{"compound": "Al2 Mg1 Se4", "space_group": "No. 166", "system": "Al-on-Se antisite defect (AlSe)", "method": "DFT-HSE06", "remark": "further charges may be stable", "(2+/3+) CTL above the VBM [eV]": 0.54, "(2+/3+) CTL below the CBM [eV]": 1.54, "(+/2+) CTL above the VBM [eV]": 0.86, "(+/2+) CTL below the CBM [eV]": 1.22, "(−/+) CTL above the VBM [eV]": 1.20, "(−/+) CTL below the CBM [eV]": 0.88}
{"compound": "Ga4 Ti5(10-11) surface", "space_group": "No. 193", "system": "outermost layer Ga, subsurface Ti and Ga", "method": "DFT-r2SCAN", "vacuum work function [eV]": 4.2}
{"compound": "magnesium orthogermanate", "space_group": "No. 74", "system": "Mg-on-Ge antisite defect (MgGe)", "method": "r2SCAN with HSE06 band edges", "unpaired electron count at charge 0": 2, "unpaired electron count at charge -1": 1, "unpaired electron count at charge -2": 0.00}
{"compound": "Ga-1212 (Sr2YCu2GaO7)", "system": "(310) face, outermost layer Cu, subsurface Ga", "method": "DFT-r2SCAN", "vacuum work function [eV]": 4.0}
{"compound": "triiron silicide(111) surface", "space_group": "No. 225", "system": "outermost layer Fe, subsurface Fe and Si and, on the other side, outermost layer Fe, subsurface Si", "method": "DFT-r2SCAN", "average surface energy [J m⁻²]": 2.38, "mean direction-averaged surface stress (tensile positive) [N/m]": 0.8}
{"compound": "Au2 O4 Sr1", "space_group": "No. 88", "system": "substitutional Li on the Sr site (LiSr)", "method": "r2SCAN with HSE06 band edges", "remark": "further charges may be stable", "unpaired electron count at charge 0": 1, "unpaired electron count at charge -1": 0.00}
{"compound": "H6 Hf1 K2", "space_group": "No. 189", "system": "substitutional Tb on the K site (TbK)", "method": "DFT-HSE06", "remark": "4f levels left out", "(+/2+) CTL above the VBM [eV]": 3.53, "(+/2+) CTL below the CBM [eV]": 1.36, "(0/+) CTL above the VBM [eV]": 4.05, "(0/+) CTL below the CBM [eV]": 0.84, "(−/0) CTL above the VBM [eV]": 4.63, "(−/0) CTL below the CBM [eV]": 0.25}
{"compound": "Cu1 Eu1 P1(10-12) surface", "space_group": "No. 194", "system": "outermost layer CuP, subsurface 2 Eu", "method": "DFT-r2SCAN", "sphere-integrated magnetisation of the outermost europium atoms [Bohr magnetons]": 6.80}
{"compound": "Nb2 Pd1 Ru1 Sn2(001) surface", "space_group": "No. 122", "system": "outermost layer a half layer of RuPd, subsurface Nb2Sn2, from the bulk band edges", "method": "DFT-r2SCAN", "IP [eV]": 4.5}
{"compound": "O19 Os4 Sr7(001) surface", "space_group": "No. 12", "system": "outermost layer Sr, subsurface O", "method": "DFT-r2SCAN", "sphere-integrated magnetisation of the outermost osmium atoms [Bohr magnetons]": 0.56}
{"compound": "Cd1 Mg1 Se4 Zn2", "space_group": "No. 121", "system": "substitutional F on the Se site (FSe), in the growth that favours it most", "method": "r2SCAN+rVV10 with HSE06 band edges", "defect formation energy E^f for a mid-gap Fermi level [eV]": 1.65}
{"compound": "3R-silver nickel oxide", "method": "r2SCAN+U", "magnetic moment per atom [μ_B/atom]": 0.2}